Computed values

Within DFT (PBE), F1 S1 Sc1 (P4/nmm) (spin polarisation off) is found to have a shear modulus of 56 GPa and a Young's modulus of 144 GPa.